Computed values

* CoAgInSb (cobalt silver indium antimonide) in Pmn21: GGA-PBE density of states N(E) averaged over approximately E_F ± 0.2 eV 0.588 states/eV per atom, spin polarization ratio near the Fermi energy -16.22 %, maximum local spin moment 0.602 μB
* Au2InGaO4 (gold indium gallium oxide) in C2/m, -1% uniaxial deformation along [001]: GGA-PBEsol theoretical VBM–CBM gap 0.00 eV